DFT results

Task: estimate the HISS result for tetragonal Sc9ZrIn2 [P4/mmm].
Answer: density of states N(E) averaged over approximately EF ± 0.4 eV 0.920 states/eV per atom

Task: estimate the optB86b-vdW result for the neutral rhodium vacancy (V_Rh) in tetragonal RuRh2Co [P4/mmm] (32-atom cell).
Answer: density of states N(E) averaged over approximately EF ± 0.4 eV 1.362 states/eV per atom, spin polarization near EF -20.38 %, total spin magnetic moment of the cell 15.71 Bohr magnetons and largest local spin magnetic moment μ_spin 1.748 Bohr magnetons

Task: estimate the hybrid DFT (HSE06) result for orthorhombic LiW15 [Cmmm] (middle pair).
Answer: density of states N(E) averaged over approximately EF ± 0.4 eV 0.366 states/eV per atom

Task: estimate the vdW-DF3-opt2 result for cadmium at the copper position (Cd_Cu) in tetragonal RbCu4Se3 [P4/mmm] (1 in 16).
Answer: density of states N(E) averaged over approximately EF ± 0.4 eV 0.396 states/eV per atom

Q: What does hybrid DFT (HSE06) give for arsenic at the tin position (As_Sn) (8-fold site) in tetragonal BaPtSn3 [I4mm] (1 in 15)?
A: The density of states N(E) averaged over approximately EF ± 0.4 eV is 0.295 states/eV per atom.

Q: What does rVV10 give for neutral antisite arsenic on the tellurium sublattice (As_Te) (3-fold site) in rhombohedral As10Te3 [R-3m] (52-atom cell)?
A: The density of states N(E) averaged over approximately EF ± 0.4 eV is 0.203 states/eV per atom.

Task: estimate the r2SCAN+D3(BJ) result for monoclinic ZrTiSn2S8 [P2/m] (remark: doubtful: the average over energy may be far from the value at the Fermi level itself, and can even change the other way).
Answer: density of states N(E) averaged over approximately EF ± 0.4 eV 0.119 states/eV per atom

Task: estimate the optPBE-vdW result for a neutral Ag-on-In antisite in Pd2AgCuIn [R3m] (35-atom cell).
Answer: density of states N(E) averaged over approximately EF ± 0.4 eV 0.552 states/eV per atom